With hybrid DFT (HSE06), we obtain for the (Zr(Si)–Zr(Si)) defect complex in quartz (silica) (space group P3221) (charge -1, spin 1/2, about C1 symmetry, nucleus: Si with 4 O at 1.58 to 1.63 Å, 5.15 Å from the atom with the most spin) (remark: a lower, rearranged state exists) a net unpaired spin inside the atomic Voronoi polyhedron of 0.004 electrons, a PAW-sphere s spin population of the atom of 0.001 electrons, a PAW-sphere p spin population of the atom of 0.002 electrons and a d-projected spin magnetization within the atom's PAW sphere of 0.001 electrons. Calculations on N on O's site next to Nb on Hf's site in monoclinic HfO2 (space group P21/c) (charge +1, spin 1/2, on the O site with 3 Hf at a mean 2.08 Å, about C1 symmetry, nucleus: Nb with 6 O at 1.92 to 2.20 Å and 1 N at 2.01 Å, part of the defect, 2.01 Å from the atom with the most spin) with hybrid DFT (HSE06) (remark: this charge is never the stable one) yield a net unpaired spin inside the atomic Voronoi polyhedron of -0.022 electrons, a PAW-sphere s spin population of the atom of -0.002 electrons, a PAW-sphere p spin population of the atom of -0.001 electrons and a d-projected spin magnetization within the atom's PAW sphere of -0.027 electrons. With PBEsol on HSE06 geometries, we obtain for Si on Ga's site next to Zn on Ga's site in β-Ga2O3 (space group C2/m) (charge +1, spin 1/2, on the Ga site with 4 O at a mean 1.84 Å and the Ga site with 4 O at a mean 1.84 Å, about C1 symmetry, nucleus: Ga with 4 O at 1.82 to 1.87 Å, 3.25 Å from the atom with the most spin) a net unpaired spin inside the atomic Voronoi polyhedron of -0.001 electrons. With r2SCAN on HSE06 geometries, we obtain for the (Si(Al)–Zr(Al)) defect complex in alpha-alumina (space group R-3c) (charge +1, spin 1/2, about C1 symmetry, nucleus: Al with 6 O at 1.84 to 1.98 Å, 3.66 Å from the atom with the most spin) (remark: this charge is never the stable one) a net unpaired spin inside the atomic Voronoi polyhedron of 0.003 electrons. With DD-PBE0 on HSE06 geometries, we obtain for the (Si(La)–H(i)) defect complex in A-lanthanum oxide (charge +1, spin 1/2, about C1 symmetry, nucleus: La with 7 O at 2.33 to 2.80 Å and 1 H at 2.79 Å, with the most spin) (remark: this charge is never the stable one; probably depends on the cell's size) a net unpaired spin inside the atomic Voronoi polyhedron of 0.146 electrons. Calculations on the Ga(P) defect in zinc blende gallium phosphide (charge +1, spin 3/2, about Td symmetry, nucleus: Ga with 4 Ga at 2.54 to 2.56 Å, part of the defect and with the most spin) with DD-PBE0 on HSE06 geometries (remark: the ground state is unsure) yield a net unpaired spin inside the atomic Voronoi polyhedron of 0.823 electrons. Calculations on the (La(Hf)–V(O)) defect complex in hafnon (hafnium silicate) (charge 0, spin 1/2, about Cs symmetry, nucleus: Si with 3 O at 1.61 to 1.62 Å, with the most spin) with hybrid DFT (HSE06) (remark: this charge is never the stable one) yield a net unpaired spin inside the atomic Voronoi polyhedron of 0.553 electrons, a PAW-sphere s spin population of the atom of 0.061 electrons, a PAW-sphere p spin population of the atom of 0.119 electrons and a d-projected spin magnetization within the atom's PAW sphere of 0.028 electrons. Calculations on the (La(Hf)–Y(Zr)) defect complex in HfZrO4 (HZO) (space group Pc) (polar orthorhombic phase, Hf and Zr in alternate (001) planes, charge -1, spin 1/2, about C1 symmetry, nucleus: La with 8 O at 2.22 to 3.07 Å, part of the defect, 4.71 Å from the atom with the most spin) with r2SCAN on HSE06 geometries (remark: this charge is never the stable one; the defect's images may have set the spin's place) yield a net unpaired spin inside the atomic Voronoi polyhedron of 0.011 electrons. With r2SCAN on HSE06 geometries, we obtain for the (Cl(C)–P(C)) defect complex in 4H-silicon carbide (space group P63mc) (4H polytype, charge -1, spin 1/2, on the hexagonal site of C and the quasi-cubic site of C, about C1 symmetry, nucleus: Si with 4 C at 1.88 to 1.89 Å, 2.68 Å from the atom with the most spin) (remark: probably depends on the cell's size) a net unpaired spin inside the atomic Voronoi polyhedron of 0.057 electrons. With DD-PBE0 on HSE06 geometries, we obtain for the (La(Zr)–H(i)) defect complex in zircon (ZrSiO4) (charge +1, spin 1/2, about C1 symmetry, nucleus: Si with 4 O at 1.60 to 1.68 Å, 1.68 Å from the atom with the most spin) (remark: this charge is never the stable one) a net unpaired spin inside the atomic Voronoi polyhedron of -0.007 electrons. With PBEsol on HSE06 geometries, we obtain for the (Ga(Si)–V(Si)) defect complex in zinc blende GeSi (an ordered alloy, charge 0, spin 1/2, about C1 symmetry, nucleus: Si with 4 Ge at 2.39 to 2.42 Å, 6.0 Å from the atom with the most spin) a net unpaired spin inside the atomic Voronoi polyhedron of 0.023 electrons. Calculations on Sc on Ga's site next to a vacancy of Ga in wurtzite GaN (space group P63mc) (charge -2, spin 1/2, about C1 symmetry, nucleus: Sc with 4 N at 1.94 to 2.17 Å, part of the defect, 4.59 Å from the atom with the most spin) with hybrid DFT (HSE06) yield a net unpaired spin inside the atomic Voronoi polyhedron of 0.001 electrons and a d-projected spin magnetization within the atom's PAW sphere of 0.001 electrons. With r2SCAN on HSE06 geometries, we obtain for the (C(Ge)–V(Ge)) defect complex in α-germanium (at the measured lattice, charge -2, spin 1, about Cs symmetry, nucleus: C with 3 Ge at 1.99 to 2.00 Å, part of the defect and with the most spin) a net unpaired spin inside the atomic Voronoi polyhedron of 0.578 electrons. Calculations on the (Sr(Zr)–Ta(Zr)) defect complex in monoclinic zirconia (charge -2, spin 1/2, about C1 symmetry, nucleus: Zr with 7 O at 1.99 to 2.32 Å, 3.92 Å from the atom with the most spin) with hybrid DFT (HSE06) yield a net unpaired spin inside the atomic Voronoi polyhedron of 0.032 electrons, a PAW-sphere s spin population of the atom of 0.002 electrons and a d-projected spin magnetization within the atom's PAW sphere of 0.025 electrons. With hybrid DFT (HSE06), we obtain for Zn on Sn's site next to a vacancy of O in rutile SnO2 (space group P42/mnm) (charge +1, spin 1/2, about Cs symmetry, nucleus: Sn with 6 O at 2.06 to 2.08 Å, 4.82 Å from the atom with the most spin, mean of 2 alike) a net unpaired spin inside the atomic Voronoi polyhedron of 0.000 electrons. With hybrid DFT (HSE06), we obtain for the (S(Si)–Te(Si)) defect complex in silicon-I (charge +1, spin 1/2, about Cs symmetry, nucleus: Si with 1 S at 2.29 Å and 3 Si at 2.33 to 2.36 Å, 3.97 Å from the atom with the most spin) (remark: probably depends on the cell's size; sensitive to the k-mesh) a net unpaired spin inside the atomic Voronoi polyhedron of 0.073 electrons, a PAW-sphere s spin population of the atom of 0.003 electrons, a PAW-sphere p spin population of the atom of 0.023 electrons and a d-projected spin magnetization within the atom's PAW sphere of 0.001 electrons. With PBEsol on HSE06 geometries, we obtain for W on Ti's site in tetragonal SrTiO3 (space group I4/mcm) (charge +1, spin 1/2, about C1 symmetry, nucleus: Ti with 6 O at 1.89 to 2.00 Å, 3.92 Å from the atom with the most spin) (remark: some of the distortion may be the host's own) a net unpaired spin inside the atomic Voronoi polyhedron of 0.082 electrons. Calculations on the Cr(C) defect in diamond (carbon) (charge 0, spin 1, about Td symmetry, nucleus: Cr with 12 C at 1.78 to 2.57 Å, part of the defect and with the most spin) with r2SCAN on HSE06 geometries yield a net unpaired spin inside the atomic Voronoi polyhedron of 1.872 electrons. With r2SCAN on HSE06 geometries, we obtain for the (C(N)–Mg(B)) defect complex in BN (boron nitride) (space group F-43m) (charge -1, spin 1/2, about C3v symmetry, nucleus: N with 4 B at 1.55 to 1.58 Å, 2.6 Å from the atom with the most spin, mean of 6 alike) a net unpaired spin inside the atomic Voronoi polyhedron of 0.004 electrons.